Computed values

HSE06 ΔSCF on r²SCAN+rVV10 geometries run on amorphous SiO2 bearing 4.1 OH groups per square nanometer, I atom (in HfI2; bonded to Hf; one of 2 alike) of the adsorbed product of the step O-H* + O-HfI3* → (O)2HfI2* + HI (earlier: HfI4 binds at O-H and loses I as HI), coverage 0.69 per nm² (remark: its lab check passed, but had no case like this; one small patch, and a learned potential made the glass; the surface is metastable, as it has a lower form; the product may have lower forms) finished: core-level I 3d5/2 binding energy (from the vacuum level of the adsorbate-free surface, calibrated to one measured line) = 625.89 eV
RPBE ΔSCF on r²SCAN+rVV10 geometries run on Ir(111), with a quarter layer of O in fcc hollows (2×2), I atom (bonded to H, and to Ir of the surface; donating an H bond to O) of intact adsorbed HI, coverage 0.98 per nm² (remark: its lab check passed, but had no case like this; at best metastable, as a reacted form is lower) finished: core-level I 3d5/2 binding energy (from the Fermi level, calibrated to one measured line) = 620.65 eV